Mn3MoTe4 (space group P-43m) was studied in PBEsol (remark: doubtful), where its formation energy equals 0.0 eV per atom.
Ba6HfZr3O14 (space group Amm2) was studied in r2SCAN, where its formation energy equals -3.5 eV per atom.
Within RPA@r2SCAN, IrPb (space group P63/mmc) is found to have a formation energy of 0.2 eV per atom.
Cu4Ni2Pd (space group P-1) was studied in optB86b-vdW (remark: doubtful: it includes the strain energy of another functional's geometry), where its formation energy equals 0.0 eV per atom.
Within r2SCAN, TaAu2 (space group Immm) is found to have a formation energy of -0.1 eV per atom.
AgAuIn3 (space group P2/m) was studied in r2SCAN, where its formation energy equals -0.1 eV per atom.
Ge2S3Sn (space group P-3m1) was studied in LDA, where its formation energy equals -0.5 eV per atom.
Within r2SCAN, LaNi4Ga2Al (space group R-3m) is found to have a formation energy of -0.5 eV per atom.
Cd2In2O5 (space group R3m) was studied in MACE-MPA-0 (machine-learned potential), where its formation energy equals -1.4 eV per atom.
Within r2SCAN, AsLiSSe (space group Cm) is found to have a formation energy of -0.7 eV per atom.
BiCl6Sc (space group R-3) was studied in WC (remark: doubtful: it includes the strain energy of another functional's geometry), where its formation energy equals -1.6 eV per atom.
AuSnZr (space group Pnma) was studied in MS-B86bl (remark: doubtful: it includes the strain energy of another functional's geometry), where its formation energy equals -0.6 eV per atom.
BiPd2Te (space group P-6m2) was studied in BLYP, where its formation energy equals -0.3 eV per atom.
Within SG4, CaLaGeSn (space group Amm2) is found to have a formation energy of -0.8 eV per atom.
Within PET-OMat-S (machine-learned potential), As3NSc4 (space group Pm-3m) is found to have a formation energy of -1.2 eV per atom.
Within PBEsol, MgZrRuRh (space group P-43m) is found to have a formation energy of -0.5 eV per atom.